Computed values

PN2Cl5 (P1)
functional: PBEsol0
calculated minimum direct energy gap: 5.195 eV

LiSc$_2$OsO$_6$ (P2$_1$/c), (001) plane strained biaxially by +1%
functional: evGW0@r2SCAN
calculated electronic band gap: 2.17 eV